| Formula | Symmetry | System | Method | Remark | Result |
|---|---|---|---|---|---|
| C2GeSi7 | R3m | - | DFT-LDA | - | D(E) averaged from about 0.2 eV below to about 0.2 eV above EF 0.130 states/eV per atom |
| ZnLaCoAl2 | #123 | - | HSE | - | D(E) averaged from about 0.2 eV below to about 0.2 eV above EF 0.249 states/eV per atom |
| Mo2TiSi3 | #38 | +0.75% uniaxial strain along [010] | r²SCAN | - | D(E) averaged from about 0.2 eV below to about 0.2 eV above EF 0.140 states/eV per atom; elastic strain energy 0.798 meV atom⁻¹; uniaxial stress (+ tensile, − compressive) 2.328 GPa |
| HfLuB4 | #47 | on the lattice of HfZrB4 | GGA-PBEsol | - | D(E) averaged from about 0.2 eV below to about 0.2 eV above EF 0.188 states/eV per atom |
| Ru2AuAl3 | P4/mmm | on the lattice of Ru2CuAl3 | GGA-PBEsol | - | D(E) averaged from about 0.2 eV below to about 0.2 eV above EF 0.232 states/eV per atom; direction-averaged Drude plasma frequency 5.472 eV; ab-plane unscreened plasma frequency 5.934 eV; ħω_p,c 4.403 eV; ⟨ρλ⟩ (orientational average) 13.93 10⁻¹⁶ Ω m²; basal-plane resistivity scaling figure of merit (ρ0λ) 11.70 10⁻¹⁶ Ω m² |
| RbNaZnF6 | #149 | on the lattice of RbNaHgF6 | r²SCAN+SOC | doubtful: a missing or small moment may come from starting with too little spin, or none | D(E) averaged from about 0.2 eV below to about 0.2 eV above EF 1.268 states/eV per atom |
| MoMn2Al | #225 | -4.5% biaxial strain in the (001) plane, other dimensions held | PBEsol+SOC | - | D(E) averaged from about 0.2 eV below to about 0.2 eV above EF 0.814 states/eV per atom; maximum local spin moment 0.686 Bohr magnetons; max. abs. orbital moment on a single atom 0.017 Bohr magnetons |
| CoPdSn2 | #164 | on the lattice of CoCuSn2 | GGA-PBEsol | - | D(E) averaged from about 0.2 eV below to about 0.2 eV above EF 0.582 states/eV per atom; avg. Fermi velocity vF 5.872 10⁵ m/s; direction-averaged Drude plasma frequency 6.097 eV; ab-plane unscreened plasma frequency 6.883 eV; ħω_p,c 4.097 eV; ⟨ρλ⟩ (orientational average) 8.977 10⁻¹⁶ Ω m² |
| TaN | Pm-3m | - | GGA-PBEsol | - | D(E) averaged from about 0.2 eV below to about 0.2 eV above EF 0.719 states/eV per atom; direction-averaged Drude plasma frequency 4.929 eV; ⟨ρλ⟩ (orientational average) 8.228 10⁻¹⁶ Ω m² |
| AgCu5 | P4/mmm | +1.5% uniaxial strain along [110] | GGA-PBEsol | - | D(E) averaged from about 0.2 eV below to about 0.2 eV above EF 0.302 states/eV per atom; elastic strain energy 0.839 meV atom⁻¹; uniaxial stress (+ tensile, − compressive) 1.196 GPa |
| Cu3Ga2Al | P4/mmm | on the lattice of Ni3Ga2Al | GGA-PBEsol | - | D(E) averaged from about 0.2 eV below to about 0.2 eV above EF 0.320 states/eV per atom; direction-averaged Drude plasma frequency 7.744 eV; ab-plane unscreened plasma frequency 7.873 eV; ħω_p,c 7.478 eV; ⟨ρλ⟩ (orientational average) 7.748 10⁻¹⁶ Ω m²; basal-plane resistivity scaling figure of merit (ρ0λ) 7.628 10⁻¹⁶ Ω m² |
| TaRhIr2 | P4/mmm | - | DFT-LDA | - | D(E) averaged from about 0.2 eV below to about 0.2 eV above EF 0.407 states/eV per atom; avg. Fermi velocity vF 6.010 10⁵ m/s |